Calculated properties

compound, symmetry, system, method, remark, result
Ti3IrO, I4/mcm, "neutral Ti vacancy (14-fold site), 30-atom cell", r2SCAN, -, density of states within about 0.4 eV of the Fermi energy 0.675 states/eV per atom
titanium aluminum nitride (Ti₅Al₂N₃), R-3m, -, OFR2, -, density of states within about 0.4 eV of the Fermi energy 0.456 states/eV per atom
Sc2Ir5B4, Fmmm, -, PBEsol, -, density of states within about 0.4 eV of the Fermi energy 0.329 states/eV per atom
W₃VS₅Se₃, P3m1, -, r2SCAN+D3(BJ), -, density of states within about 0.4 eV of the Fermi energy 0.110 states/eV per atom; spin polarization P close to the Fermi level -38.91 %; max. atomic spin moment m_s 0.963 Bohr magnetons
NbVMn2, P4/mmm, "Mg substituting for Mn, 25% Mg", AM05, -, density of states within about 0.4 eV of the Fermi energy 0.819 states/eV per atom
HfZrBi, Pnma, -, PBEsol, -, density of states within about 0.4 eV of the Fermi energy 0.786 states/eV per atom
cobalt nickel boride (Co₅Ni₇B₄), P1, -, r2SCAN, -, density of states within about 0.4 eV of the Fermi energy 0.772 states/eV per atom; spin polarization P close to the Fermi level -48.28 %; max. atomic spin moment m_s 1.815 Bohr magnetons
intermetallic WPt₄, C2/m, "Cu_{Pt} defect, 1 of 24 replaced", PBEsol, -, density of states within about 0.4 eV of the Fermi energy 0.752 states/eV per atom
In₃AlAsSb₃, P3m1, "S_{As} defect, 1 of 4 replaced", r2SCAN+SOC, -, density of states within about 0.4 eV of the Fermi energy 0.101 states/eV per atom
AgCu2, Fd-3m, -, r2SCAN+SOC, -, density of states within about 0.4 eV of the Fermi energy 0.279 states/eV per atom
β-MoGe₂, I4/mmm, "As_{Ge} defect, 1 of 18 replaced", HSE06, -, density of states within about 0.4 eV of the Fermi energy 0.156 states/eV per atom
HfZr₂Se₂Te₄, Cm, -, optPBE-vdW, -, density of states within about 0.4 eV of the Fermi energy 0.280 states/eV per atom
intermetallic MgYRh, Pnma, "Zn_{Mg} defect, 1 of 8 replaced", PBEsol, -, density of states within about 0.4 eV of the Fermi energy 0.508 states/eV per atom
hafnium tantalum silicide (Hf₂Ta₃Si₄), P2₁/c, -, v2-sregTM, -, density of states within about 0.4 eV of the Fermi energy 0.339 states/eV per atom
NbMo₃S₄Se₄, P-6m2, -, HSE06+D3(BJ), -, density of states within about 0.4 eV of the Fermi energy 0.179 states/eV per atom
Hf₃TaS₂Se₆, P2/m, "neutral Vac_{Hf} defect (next to 4 S and 2 Se), supercell size: 36 atoms", HSE06+D3(BJ), "doubtful: the cell, or its vacuum, may be too small for this result", density of states within about 0.4 eV of the Fermi energy 0.124 states/eV per atom